clean Mo(110) compared with amorphous SiO2 with an OH density of 4.1 nm⁻², initial uptake of MoOCl4 after the inhibitor ethanol (100 Pa; a full layer wherever it stays), at 10 Pa precursor | transition-state theory on optB88-vdW//r2SCAN+rVV10 (no better than guessing on published processes) (remark: r2SCAN+rVV10 missed its lab check on sticking probabilities; first steps on ideal surfaces, not a film's selectivity; one patch of a glass that a learned potential made; the slab has a lower form; this approach missed its lab check on selectivity; uptake on Mo(110) is rough) | base-10 logarithm of the uptake rate on Mo(110) relative to SiO2 at 250 °C 1.1